Calculated properties

Task: estimate the DFT (PBE) result for SnGe (space group P63mc) (under 1 GPa).
Answer: density of states at the Fermi level 0.018 states/eV per atom

Q: What does DFT (PBEsol) give for Ni2GeSi (space group Pmc21) (uniaxial strain ∥ [100]: -3.6%, transverse dimensions constant)?
A: The density of states at the Fermi level is 0.301 states/eV per atom, the energy relative to the unstrained cell is 11.77 meV/atom and the uniaxial stress, positive in tension is -8.159 GPa.

Q: What does DFT (PBE) give for Ni2Ag3Cu2Ga (space group Pmmm) (under 6 GPa)?
A: The density of states at the Fermi level is 0.287 states/eV per atom.

Q: What does DFT (r2SCAN) give for Pr2MnTiO6 (space group Fm-3m) (remark: not the ground state)?
A: The density of states at the Fermi level is 1.922 states/eV per atom, the spin polarisation near the Fermi level is 76.59 % and the largest spin moment on one atom is 2.236 μB.

Q: What does DFT (LDA) give for Ta2NbSi6 (space group C222) ((001)-plane biaxial strain: -1.5%, cell clamped out of plane)?
A: The density of states at the Fermi level is 0.367 states/eV per atom.

Q: What does PW91 give for rock-salt scandium monoantimonide?
A: The density of states at the Fermi level is 0.172 states/eV per atom and the mean Fermi velocity is 6.757 10⁵ m/s.

Q: What does DFT (PBEsol) give for FeCo2Ni3 (space group C2/m)?
A: The density of states at the Fermi level is 1.051 states/eV per atom, the spin polarisation near the Fermi level is -72.32 % and the largest spin moment on one atom is 2.642 μB.

Q: What does DFT (r2SCAN) give for NbSiC2 (space group P63mc) (under 6 GPa)?
A: The density of states at the Fermi level is 0.423 states/eV per atom.

Task: estimate the DFT (PBE) result for PbSiGeC (space group R3m).
Answer: density of states at the Fermi level 0.084 states/eV per atom

Q: What does PBE+D3(BJ) give for Ag2As2S3Te3 (space group Cm)?
A: The density of states at the Fermi level is 0.176 states/eV per atom.

Q: What does PBE+rVV10L give for WP (space group P-6m2)?
A: The density of states at the Fermi level is 0.382 states/eV per atom and the mean Fermi velocity is 6.800 10⁵ m/s.

Q: What does BLYP give for AsGa2AlP4 (space group P-4m2)?
A: The density of states at the Fermi level is 0.035 states/eV per atom.

Q: What does DFT (r2SCAN) give for Ta2MoHg (space group Fm-3m) (under 8 GPa) (remark: doubtful)?
A: The density of states at the Fermi level is 0.166 states/eV per atom and the mean Fermi velocity is 2.380 10⁵ m/s.

Q: What does DFT (PBE) give for argentous oxide (Ag2O) (space group P-3m1) (in the unit cell of Ag2F)?
A: The density of states at the Fermi level is 1.108 states/eV per atom, the mean Fermi velocity is 1.930 10⁵ m/s, the shear modulus (Hill average) is 16.79 GPa, the Young's modulus (Hill average) is 45.50 GPa, the elastic constant C11 is 93.40 GPa and the elastic constant C12 is 50.34 GPa.

Q: What does vdW-DF-cx give for NiPtCu6 (space group Fm-3m)?
A: The density of states at the Fermi level is 0.484 states/eV per atom.

Q: What does vdW-DF-C09 give for TaNbN2 (space group P-6m2)?
A: The density of states at the Fermi level is 0.186 states/eV per atom and the mean Fermi velocity is 4.549 10⁵ m/s.